DFT results

r2SCAN gives Au2NiMn2 (I4/mmm, #139) a B0 of 135 GPa.
r2SCAN gives BeMoB (P-6m2, #187) a B0 of 263 GPa.
r2SCAN predicts that LaCaSi4 (I-4m2, #119) has a B0 of 74 GPa.
PBE predicts that Zn11La3 (Immm, #71) has a B0 of 64 GPa.